crystal  space group  case  theory  remark  magnetization M [Bohr magnetons per atom]  experimental value
L12 MnPt₃  Pm3̄m, no. 221  -  WC  -  1.04  saturation moment per atom 1.03 μB (Cu3Au type, 77 K)
TaNbCo₄  F4̄3m, no. 216  spin-polarized, FM  rSCAN  doubtful  1.03  -